DFT results

| Formula | Space group | Case | Theory | Remark | Result |
|---|---|---|---|---|---|
| Cu2SiTe3 | #44 | - | DFT (LDA) | - | average DOS within approximately ±0.2 eV of the Fermi level 0.136 states/eV per atom |
| Ca2ZrTaO6 | #225 | - | AM05 | - | average DOS within approximately ±0.2 eV of the Fermi level 0.198 states/eV per atom |
| germanium diselenide (GeSe2) | #194 | - | rev-vdW-DF2 | - | average DOS within approximately ±0.2 eV of the Fermi level 0.516 states/eV per atom; relative energy vs. the P41212 polymorph 195.9 meV per atom |
| Mo4GaGeC2 | #187 | uniaxial strain ∥ [0001]: -1.5% | DFT (LDA) | - | average DOS within approximately ±0.2 eV of the Fermi level 0.529 states/eV per atom |
| MgCoCuZn | Pmmm | - | AM05 | - | average DOS within approximately ±0.2 eV of the Fermi level 0.522 states/eV per atom; average band velocity magnitude at EF 3.534 10⁵ m/s |
| ScHfTi2N4 | #10 | - | DFT-PBEsol | - | average DOS within approximately ±0.2 eV of the Fermi level 0.362 states/eV per atom |
| PbNiBiF | #129 | under uniaxial strain of +1.5% in the [001] direction, other dimensions fixed | DFT (LDA) | doubtful: the k-mesh, or the interpolation on it, may be too coarse | average DOS within approximately ±0.2 eV of the Fermi level 0.645 states/eV per atom |
| WV4 | #87 | (001) biaxial strain, ε = +2% | DFT-PBEsol | - | average DOS within approximately ±0.2 eV of the Fermi level 1.435 states/eV per atom; strain energy per atom 11.27 meV per atom; average in-plane stress (tensile positive) 6.269 GPa |
| TiO | P-62m | -1.5% biaxial strain in the (0001) plane | DFT-HSE06 | - | average DOS within approximately ±0.2 eV of the Fermi level 0.044 states/eV per atom; strain energy per atom 6.493 meV per atom; average in-plane stress (tensile positive) -6.976 GPa |
| Co3AgNi4 | #123 | at the lattice parameters of Co3CuNi4 | DFT-r2SCAN | - | average DOS within approximately ±0.2 eV of the Fermi level 0.765 states/eV per atom; spin polarization around the Fermi energy -63.93 %; maximum local spin moment 1.895 Bohr magnetons |
| HfNi2Si2 | I4/mmm | +1% uniaxial strain along [110], other dimensions held | SG4 | - | average DOS within approximately ±0.2 eV of the Fermi level 0.523 states/eV per atom; strain energy per atom 1.082 meV per atom; uniaxial stress σ (positive in tension) 2.805 GPa |
| NbWIrCu | #25 | - | DFT-PBEsol | - | average DOS within approximately ±0.2 eV of the Fermi level 0.612 states/eV per atom; average band velocity magnitude at EF 4.271 10⁵ m/s; G_VRH 83.18 GPa; E_VRH 226.3 GPa; Poisson's ratio νH in the Hill approximation 0.360; aggregate compressional wave velocity VP 5.011 km s⁻¹ |
| In5NSb4 | #160 | - | DFT-PBEsol | - | average DOS within approximately ±0.2 eV of the Fermi level 0.183 states/eV per atom |
| RuPt4Ni3 | I4/mmm | - | DFT (LDA) | - | average DOS within approximately ±0.2 eV of the Fermi level 1.776 states/eV per atom; spin polarization around the Fermi energy -24.40 %; maximum local spin moment 0.389 Bohr magnetons |
| Au3Ni4In2 | #12 | (001) biaxial strain, ε = -1% | vdW-DF3-opt1 | - | average DOS within approximately ±0.2 eV of the Fermi level 0.473 states/eV per atom |
| GaBiSe | #166 | - | r2SCAN+rVV10 | - | average DOS within approximately ±0.2 eV of the Fermi level 0.384 states/eV per atom |
| AgPd2Zn | #123 | initial space group P4/mmm | optB88-vdW | - | average DOS within approximately ±0.2 eV of the Fermi level 0.250 states/eV per atom; G_VRH 40.02 GPa; E_VRH 108.9 GPa; relative energy vs. the Fm-3m polymorph -51.68 meV per atom; Poisson's ratio νH in the Hill approximation 0.361; aggregate compressional wave velocity VP 4.231 km s⁻¹ |
| NpOSe | #129 | - | optB88-vdW+U | doubtful: the cells may be in different spin or electronic states, so their differences needn't come from the stated change | average DOS within approximately ±0.2 eV of the Fermi level 1.032 states/eV per atom; spin polarization around the Fermi energy 78.21 %; maximum local spin moment 3.382 Bohr magnetons |
| V3S2Se4 | #156 | - | LDA (VWN) | - | average DOS within approximately ±0.2 eV of the Fermi level 0.770 states/eV per atom; spin polarization around the Fermi energy -14.79 %; maximum local spin moment 0.546 Bohr magnetons |
| Sr4CuAg3Zn2 | #8 | (001) biaxial strain, ε = +1% | DFT-PBEsol | - | average DOS within approximately ±0.2 eV of the Fermi level 0.513 states/eV per atom; strain energy per atom 1.149 meV per atom; average in-plane stress (tensile positive) 0.693 GPa |
| HfV2C2 | #71 | - | r2SCAN-L | - | average DOS within approximately ±0.2 eV of the Fermi level 0.357 states/eV per atom |
| Mg2PdO3 | #71 | - | vdW-DF | - | average DOS within approximately ±0.2 eV of the Fermi level 0.692 states/eV per atom |
| IrAl8 | #139 | (110) biaxial strain, ε = -2.25% | DFT-PBEsol | - | average DOS within approximately ±0.2 eV of the Fermi level 0.424 states/eV per atom; strain energy per atom 10.60 meV per atom; average in-plane stress (tensile positive) -5.285 GPa |
| Ni2CoGe | #216 | - | MGGAC | - | average DOS within approximately ±0.2 eV of the Fermi level 1.028 states/eV per atom; average band velocity magnitude at EF 2.038 10⁵ m/s |
| IrPtCuAl3 | Pmm2 | - | HSE12s | - | average DOS within approximately ±0.2 eV of the Fermi level 0.376 states/eV per atom |
| Hf2S | P63/mmc | -1.6% uniaxial strain along [1-100] | AM05 | doubtful | average DOS within approximately ±0.2 eV of the Fermi level 0.483 states/eV per atom |
| NiIr3Ga4 | #229 | - | DFT-PBEsol | - | average DOS within approximately ±0.2 eV of the Fermi level 0.561 states/eV per atom |
| V2FeGa | #40 | - | AM05 | - | average DOS within approximately ±0.2 eV of the Fermi level 0.641 states/eV per atom |
| Ca3RuO6 | #12 | - | GAM | - | average DOS within approximately ±0.2 eV of the Fermi level 0.406 states/eV per atom; spin polarization around the Fermi energy 99.97 %; maximum local spin moment 1.439 Bohr magnetons |
| FeAlSn | #107 | - | DFT-r2SCAN | - | average DOS within approximately ±0.2 eV of the Fermi level 0.168 states/eV per atom; average band velocity magnitude at EF 6.693 10⁵ m/s; spin polarization around the Fermi energy 95.94 %; G_VRH 60.31 GPa; E_VRH 155.8 GPa; c11 174.4 GPa |
| SrAuSn2Ge | #107 | - | BEEF-vdW | - | average DOS within approximately ±0.2 eV of the Fermi level 0.358 states/eV per atom |
| molybdenum triselenide (MoSe3) | #74 | - | TASK | - | average DOS within approximately ±0.2 eV of the Fermi level 0.641 states/eV per atom |